{"formula": "(110)-oriented Mg5Hf3 surface", "sg": "No. 123", "case": "t_film = 4.4 Å", "xc": "PBEsol", "near-Fermi-level density of states (DOS, window half-width ≈ 0.2 eV) [states/eV per atom]": 0.918}
{"formula": "(100)-oriented In2Ga3PAs4 surface", "sg": "No. 44", "case": "t_film = 8.2 Å", "xc": "r2SCAN", "calculated smallest direct gap [eV]": 1.307}